Calculations on the (111) surface of Ca5CuO6 (C2/m) (ending in Ca2O2 over CaCuO2) with r2SCAN yield a change in distance of the outermost Ca atoms from the slab midplane on relaxation of 0.05 angstrom.

Calculations on an interstitial hydrogen atom in Ca2Ge3O8 (C2/m, monoclinic) with HSE06 yield a (+1/-1) charge transition level above the VBM of 4.35 eV and a (+1/-1) charge transition level below the CBM of 0.71 eV.

Calculations on antisite zinc on the selenium sublattice in ordered Mg0.5Zn0.5Se (P-4m2, tetragonal) with r2SCAN+rVV10 with HSE06 band edges (remark: further charges may be stable) yield an E_ZPL (electron capture, initial charge +2) of 1.51 eV and a reorganization energy for electron capture by the q = +2 defect of 1.10 eV.

With PBE0, we obtain for a complex of germanium incorporated on the zirconium sublattice and niobium incorporated on the zirconium sublattice in baddeleyite (zirconium dioxide) an E_bind for Ge_Zr[+1] + Nb_Zr[+1] ⇌ (Ge_Zr-Nb_Zr)[+2] (positive = bound) of 0.00 eV, an E_bind for Ge_Zr[0] + Nb_Zr[+1] ⇌ (Ge_Zr-Nb_Zr)[+1] (positive = bound) of 0.23 eV, an E_bind for Ge_Zr[-2] + Nb_Zr[+1] ⇌ (Ge_Zr-Nb_Zr)[-1] (positive = bound) of 0.50 eV, an E_bind for Ge_Zr[-2] + Nb_Zr[0] ⇌ (Ge_Zr-Nb_Zr)[-2] (positive = bound) of 0.12 eV and an E_bind for Ge_Zr[-2] + Nb_Zr[-1] ⇌ (Ge_Zr-Nb_Zr)[-3] (positive = bound) of -0.19 eV.